First-principles data

According to PBE+D3(BJ), cubic antiperovskite Sr3PbO has a heat of formation of -1.53 eV per atom.

According to GW (G₀W₀@PBE), cubic perovskite silver tantalate (+1.5% equibiaxial strain in (001)) has a computed energy gap of 2.54 eV.

At the hybrid DFT (HSE06) level, Li3AuO3 (#136) shows a computed energy gap of 3.49 eV.

At the rSCAN level, CsCl-type rhodium aluminide shows a cell volume per atom of 13.3 Å3/atom.

According to DFT (PBE), TaNbRu5Co (Immm) has a lowest zone-centre optic mode frequency (negative when imaginary) of 65.77 cm-1.

According to rVV10, ZrHf2SSe5 (#156) (ε_[0001] = +0.5%, uniaxial) (remark: without LO-TO splitting) has a highest-frequency Γ mode without LO–TO splitting of 287 cm-1.

At the GFN1-xTB (tight binding) level, ordered In0.5Ga0.5P (#156) (+1.6% biaxial (0001) strain at constant perpendicular cell length) shows a lowest zone-centre optic mode frequency (negative when imaginary) of 57.23 cm-1.

At the vdW-DF-cx level, Ba2SrTi3O9 (#99) shows a CBM effective mass of 0.62 m_0.

According to MEAM (force field), Mn2Fe3Co3 (Pmm2) (+2.4% uniaxial strain along [100]) has a cell volume per atom of 11.7 Å3/atom.

According to HSE06@PBE, In3GaSe4 (P3m1) (-2.4% uniaxial strain along [1-100]) has a computed Eg^dir of 1.111 eV.

At the PBEsol+U level, Li8HfO6 (#148) (9 GPa) shows a cell volume per atom of 8.2 Å3/atom.

At the DFT (LDA) level, Mg2HfSiO6 (#146) (in the Mg2TiSiO6 lattice) shows a computed Eg^dir of 5.088 eV.